With r2SCAN + SOC, we obtain for C14H12N2NiO4 (space group P21/c) a r2SCAN gap with SOC of 1.79 eV.